r²SCAN gives hexagonal TaCsSe3 (P6_3mc) a crystal density of 5.777 g/cm3, a mean nearest-neighbour (NN) spacing of 2.728 Å, a unit cell dimension a of 7.689 Å, a cell parameter along the c axis of 6.183 Å and a mean Se–neighbor distance (2 nearest neighbors) of 2.614 Å.
GGA-PBE gives orthorhombic RbCsO2 (Pmmn) (3 + 3 superlattice) an electron effective mass m* of 0.62 m_e.
GGA-PBEsol gives orthorhombic Co6VTa (Cmme) (2 + 2 superlattice) a net magnetization of 0.51 μB per atom.
GGA-PBE gives orthorhombic LuSbPNF2 (Pmm2) (1 + 1 superlattice) (remark: doubtful) a density of states within about 0.4 eV of the Fermi energy of 0.220 states/eV per atom.
TPSS predicts that PdPtGeSi (Pmc21) (1 + 1 superlattice) has a cell volume per atom of 15.7 Å³/atom.
DFT-LDA gives tetragonal SnSi2GeO8 (P-4m2) (1 + 1 superlattice) an electron effective mass m* of 0.65 m_e.
GGA-PBE predicts that monoclinic Cu3NiIr2Co2 (P2) (1 + 1 superlattice) has a mean Co–neighbor distance (12 nearest neighbors) of 2.598 Å and a mean Ir–neighbor distance (12 nearest neighbors) of 2.601 Å.
PET-OMat-S (machine-learned potential) gives trigonal HgFeSb2 (P-3m1) a G_VRH of 23.93 GPa, an E_VRH of 60.86 GPa, a C11 of 82.88 GPa, a C12 of 26.64 GPa, a C13 of 24.97 GPa and a C33 of 80.90 GPa.
GGA-PBE predicts that hexagonal TiZrN2 (P-6m2) (3 + 3 superlattice) has a cell volume per atom of 10.9 Å³/atom.
revPBE+D3(BJ) predicts that a sheet of BiSbSe2Te (two layers, turned 180°, Se over Sb) has an ionization potential of 5.10 eV.
DFT-LDA gives a two-dimensional crystal of ZrS2 (two layers, turned 180°, S over S) an interlayer binding energy of the bilayer of 0.165 J/m².
rev-vdW-DF2 gives MoVTeSSe2 (P3m1) (2 + 2 superlattice) a density of states within about 0.4 eV of the Fermi energy of 0.395 states/eV per atom, a spin polarization near E_F of -22.22 % and a highest spin moment of any atom of 0.790 μB.